Computed values

We ran optB88-vdW on In4AlAsSb4 (space group No. 160) (remark: doubtful: it includes the strain energy of another functional's geometry) and found that its formation enthalpy is -0.12 eV/atom.

When VZrCN (space group No. 166) (lattice parameters set to VTiCN values) is calculated with HSE, the DOS near EF (about ±0.2 eV) is 0.267 states/eV per atom.

When scandium aluminum nitride (ScAl5N6) (space group No. 115) (-0.8% isotropic strain within the (110) plane) is calculated with PET-MAD-S 1.6 (machine-learned potential), the energy difference ΔE with respect to the unstrained lattice is 1.094 meV/atom and the mean in-plane stress (negative in compression) is -2.084 GPa.

We ran r²SCAN on Cs2Sr2PAs (space group P4mm) and found that its calculated electronic band gap is 1.55 eV.

When tungsten germanide (WGe2) (space group No. 139) is calculated with BLYP (remark: without LO-TO splitting), the top zone-centre optical mode is 242 cm^-1.

Experimentally, SnO2 (tetragonal, P42/mnm) has a density of 7 g/cm³. When tin oxide (SnO2) (space group No. 1) is calculated with GGA-PBEsol, the ρ_calc is 3.096 g/cm3, the mean nearest-neighbor separation is 1.946 Å, the lattice parameter a is 5.743 Å, the unit-cell edge length b is 8.276 Å, the unit-cell edge length c is 8.290 Å and the average distance from the Sn site to its 4 nearest neighbors is 1.951 Å.

When Cd2Pb2SSe3 (space group P3m1) is calculated with PET-OMAD-S (machine-learned potential) (remark: without LO-TO splitting), the top zone-centre optical mode is 217 cm^-1.

We ran optB86b-vdW on the Ir-Ru compound IrRu7 (space group No. 225) and found that its atomic volume is 13.6 Å³/atom.

We ran DFT-LDA on CdAl4As4S (space group No. 160) (remark: doubtful: it includes the strain energy of another functional's geometry) and found that its formation enthalpy is -0.55 eV/atom.

When gold nickel sulfide (AuNiS2) (space group No. 166) is calculated with r²SCAN, the B0 is 102 GPa.

We ran HSE on Cd7S2Se3Te2 (space group No. 160) and found that its conduction-band effective mass is 0.12 m_e.

When Fe7Ga (space group I4/mmm) (+3% biaxial strain in the (110) plane) is calculated with MACE-MPA-0 (machine-learned potential) (remark: without LO-TO splitting), the top zone-centre optical mode is 247 cm^-1.